r2SCAN gives P on Si's site with added H near the interface of Si2N2O on Si(001) (3.5 Å into the Si from interface 1) (remark: one site in one model; includes a wider rearrangement of the stack; an unsure charge correction; not checked against measurements) a binding energy E$_b$ referenced to an isolated H atom, positive for a bound state, with the defect charge unchanged at +1 of 2.96 eV, a binding energy E$_b$ with respect to a free H atom (E$_F$ at the Si VBM, E$_b$ > 0 if bound) of 3.38 eV, a dissociation energy to release a free H atom with the Fermi level at midgap of Si (positive if bound) of 3.00 eV and a H detachment energy to a free atom (electron chemical potential at the Si conduction band bottom, positive if bound) of 2.96 eV.

HSE06 gives O vacancy with added H near the amorphous HfO$_2$/amorphous SiO$_2$ interface (within non-crystalline HfO$_2$, 2.0 Å from interface no. 1) (remark: one site in one model; a nearby site is lower; a lower state of another sort isn't counted; not checked against measurements) a binding energy E$_b$ referenced to an isolated H atom, positive for a bound state, with the defect charge unchanged at +1 of 3.79 eV.

HSE06 predicts that a Ga vacancy with added H near the interface of SiO2 on the polar faces of GaN (3.3 Å into the GaN from interface 1, the Ga face, (0001), of GaN against SiO2) (remark: one site in one model; the defect moves or rebonds away from this site; not checked against measurements) has a binding energy E$_b$ referenced to an isolated H atom, positive for a bound state, with the defect charge unchanged at +3 of 3.63 eV and a binding energy E$_b$ referenced to an isolated H atom, positive for a bound state, with the defect charge unchanged at +2 of 3.59 eV.

r2SCAN gives C_O+H near the a-SiO$_2$/a-InGaZnO$_4$ interface (model 2) (within non-crystalline InGaZnO$_4$, 3.4 Å from interface no. 2) (remark: one site in one model; includes a wider rearrangement of the stack; not checked against measurements) a binding energy E$_b$ referenced to an isolated H atom, positive for a bound state, with the defect charge unchanged at +3 of 2.88 eV, a binding energy E$_b$ referenced to an isolated H atom, positive for a bound state, with the defect charge unchanged at +2 of 2.50 eV, a binding energy E$_b$ referenced to an isolated H atom, positive for a bound state, with the defect charge unchanged at +1 of 3.42 eV and a binding energy E$_b$ referenced to an isolated H atom, positive for a bound state, with the defect charge unchanged at 0 of 3.68 eV.

HSE06+D3(BJ) predicts that an O dangling bond (backed by one Hf) with added H near the interface of amorphous HfO2 on monolayer WSe2 (within non-crystalline HfO$_2$, 1.3 Å from interface no. 1) (remark: one site in one model; includes a wider rearrangement of the stack; the defect moves or rebonds away from this site; a lower structure may be missing; not checked against measurements) has an E$_b$ relative to an isolated H atom (positive if bound), E$_F$ at the valence-band maximum of monolayer WSe$_2$ of 5.07 eV.

HISS predicts that a Si dangling bond (backed by three Si) with added H near the interface of HfSiO4 on Si(001) (0.6 Å into the Si from interface 2, the lower (001) face of Si against HfSiO4) (remark: one site in one model; a lower structure may be missing; the same calculation in HSE06 missed its lab check) has a binding energy E$_b$ referenced to an isolated H atom, positive for a bound state, with the defect charge unchanged at 0 of 3.51 eV, a binding energy E$_b$ with respect to a free H atom (E$_F$ at the Si VBM, E$_b$ > 0 if bound) of 3.31 eV, a dissociation energy to release a free H atom with the Fermi level at midgap of Si (positive if bound) of 3.51 eV and a H detachment energy to a free atom (electron chemical potential at the Si conduction band bottom, positive if bound) of 3.31 eV.

r2SCAN gives a Si dangling bond (backed by three N) with added H near the interface of Si3N4 on the polar faces of GaN (5.1 Å into the amorphous Si3N4 from interface 2, the N face, (000-1), of GaN against Si3N4) (remark: one site in one model; a lower structure may be missing; not checked against measurements) a hydrogen binding energy referenced to the isolated atom (Fermi energy at the center of the GaN bandgap, positive if favorable) of 4.02 eV and a BE w.r.t. free H atom (positive = bound, E$_F$ at GaN CB edge) of 4.02 eV.

HISS gives S_Si + H near the SiO$_2$/Si(001) interface (4.0 angstroms inside the silicon from interface 1) (remark: one site in one model; not checked against measurements) a binding energy E$_b$ referenced to an isolated H atom, positive for a bound state, with the defect charge unchanged at +1 of 2.95 eV, a binding energy E$_b$ referenced to an isolated H atom, positive for a bound state, with the defect charge unchanged at 0 of 2.75 eV, a binding energy E$_b$ with respect to a free H atom (E$_F$ at the Si VBM, E$_b$ > 0 if bound) of 2.67 eV, a dissociation energy to release a free H atom with the Fermi level at midgap of Si (positive if bound) of 2.95 eV and a H detachment energy to a free atom (electron chemical potential at the Si conduction band bottom, positive if bound) of 2.76 eV.

r2SCAN predicts that C_O + H near the interface of amorphous Al$_2$O$_3$ on amorphous InGa$_3$Zn$_2$O$_8$ (within non-crystalline InGa$_3$Zn$_2$O$_8$, 5.9 Å from interface no. 1) (remark: one site in one model; includes a wider rearrangement of the stack; an unsure charge correction; the passivant doesn't stay bonded at the defect; its depth differs with its charge; not checked against measurements) has a binding energy with respect to atomic H (positive = exothermic binding) at E$_F$ = E$_V$ of amorphous InGa$_3$Zn$_2$O$_8$ of 4.39 eV, a detachment energy of hydrogen as a free atom when the Fermi level lies at midgap of amorphous InGa$_3$Zn$_2$O$_8$ of 3.54 eV and a binding energy of H relative to a free H atom (positive if bound), Fermi level at the CBM of amorphous InGa$_3$Zn$_2$O$_8$ of 2.68 eV.

r2SCAN predicts that a V_O–H pair near the orthorhombic Hf$_{0.5}$Zr$_{0.5}$O$_2$(100)/amorphous Al$_2$O$_3$ heterointerface (within non-crystalline Al$_2$O$_3$, 0.7 Å from interface no. 1) (remark: one site in one model; a lower structure may be missing; the passivant doesn't stay bonded at the defect; its depth differs with its charge; not checked against measurements) has a binding energy (positive if bound) relative to a free H atom (Fermi level at the VBM of orthorhombic Hf0.5Zr0.5O2) of 4.18 eV.